Computed values

formula & space group & system & theory & average DOS within approximately ±0.2 eV of the Fermi level [states/eV per atom] & spin polarization near E$_{F}$ [%] & largest on-site spin moment [Bohr magnetons] & average of the two in-plane principal stresses (tension taken as positive) [GPa] & measured \\
\hline
Fe3Ni2 & P4/mmm & +2% biaxial strain in the (001) plane, other dimensions held & PBEsol & 0.696 & -33.10 & 2.597 & 7.162 & unstrained Fe0.6Ni0.4 (alloy, Fm-3m): ordered moment = 2.44 μB (polycrystal, for Fe, 298 K, disordered, neutron scattering) \\